Simulation summary

With r²SCAN+rVV10, we obtain for Br2 C1 Y2 (space group P-3m1, No. 164) an in-plane (ab) electron effective mass of 0.38 m_0 and an electron effective mass along c of 2.5 m_0.
Calculations on Rb3LiPb4 (space group Cmcm) with DFT (r2SCAN) yield an electron effective mass along [010] of 0.25 m_0, an effective mass of electrons along the crystallographic a axis of 0.27 m_0 and an electron effective mass along c of 0.47 m_0.
Calculations on Br6 Cs1 Na1 Pu1 (space group P-31c, No. 163) with r²SCAN+rVV10 yield an in-plane (ab) electron effective mass of 24 m_0.
With r²SCAN+rVV10, we obtain for C$_{3}$H$_{3}$KO$_{3}$ (space group P2$_{1}$/c, No. 14) an electron effective mass along [010] of 2.4 m_0 and an effective mass of electrons along the crystallographic a axis of 3.2 m_0.
Calculations on Ca1 H6 Na1 Y1 (space group P-6, No. 174) with DFT (r2SCAN) yield an in-plane (ab) electron effective mass of 1.6 m_0 and an electron effective mass along c of 0.61 m_0.
With DFT (r2SCAN), we obtain for Ga1 S5 Sr2 Y1 (space group Cmc2$_{1}$, No. 36) an effective mass of electrons along the crystallographic a axis of 0.19 m_0, an electron effective mass along c of 0.51 m_0 and an electron effective mass along [010] of 1.4 m_0.
Calculations on Bi2 Ca1 Ga1 O6 (space group R3, No. 146) with DFT (r2SCAN) yield an in-plane (ab) electron effective mass of 1.7 m_0 and an electron effective mass along c of 2.0 m_0.
With r²SCAN+rVV10, we obtain for C8H16CaO9P2 (space group C2/c) an electron effective mass along c of 1.0 m_0 and an electron effective mass along [010] of 1.9 m_0.
Calculations on Al1 F6 Fe1 In1 (space group C2, No. 5) with r²SCAN+U yield an electron effective mass along [010] of 1.4 m_0, an electron effective mass at 2° from [101] of 1.8 m_0 and an electron effective mass at 5° from [10−1] of 2.5 m_0.
Calculations on Ag1 La2 Na1 Se4 (space group P2/m, No. 10) with r²SCAN+rVV10 yield an electron effective mass at 11° from [101] of 0.66 m_0, an electron effective mass along [010] of 0.72 m_0 and an electron effective mass at 6° from [10−1] of 0.86 m_0.
With r²SCAN+U, we obtain for CaMo3(BO3)4 (space group C2) an electron effective mass along [010] of 4.7 m_0 and an effective mass of electrons along the crystallographic a axis of 5.2 m_0.
With r²SCAN+U+rVV10, we obtain for Tl2WI2Cl4 (space group C2/m) an electron effective mass along [010] of 1.3 m_0 and an electron effective mass along c of 1.9 m_0.